Crystal  Symmetry  Functional  Maximum spin magnetic moment on a single atom [μB]
tetragonal BaVO2H  P4/mmm  sX-LDA  1.903